r2SCAN predicts that Ba3(PSe4)(PO4) in P-1 has a r.m.s. amplitude of vibration of oxygen parallel to the a axis at 298 K of 0.118 Å, an rms displacement of O along the b axis at 298 K of 0.134 Å, a √⟨u_c²⟩ of O at 298 K of 0.130 Å, a r.m.s. amplitude of vibration of selenium parallel to the a axis at 298 K of 0.151 Å, an rms displacement of Se along the b axis at 298 K of 0.162 Å and a √⟨u_c²⟩ of Se at 298 K of 0.140 Å.
r²SCAN+U predicts that Co(VO)2(PO4)2 in No. 14 has a r.m.s. amplitude of vibration of phosphorus parallel to the a axis at 298 K of 0.058 Å, an rms displacement of P along the b axis at 298 K of 0.060 Å, a √⟨u_c²⟩ of P at 298 K of 0.068 Å, a r.m.s. amplitude of vibration of oxygen parallel to the a axis at 298 K of 0.089 Å, an rms displacement of O along the b axis at 298 K of 0.083 Å and a √⟨u_c²⟩ of O at 298 K of 0.090 Å.